Simulation summary

- GeTa2O6 (Cc): r²SCAN thermal expansion coefficient along the a axis at 300 K 4.6 ppm/K, thermal expansion coefficient along the b axis at 300 K 1.4 ppm/K, axial thermal expansivity αc at 300 K 4.3 ppm/K
- Ba4Se3S (R-3m), holes: r2SCAN + SOC thermoelectric power at 900 K and a carrier density of 1e+18 cm⁻³ 736 μV/K, thermoelectric power at 900 K and a carrier density of 1e+19 cm⁻³ 538 μV/K, thermoelectric power at 900 K and a carrier density of 1e+20 cm⁻³ 342 μV/K, thermoelectric power at 900 K and a carrier density of 1e+21 cm⁻³ 166 μV/K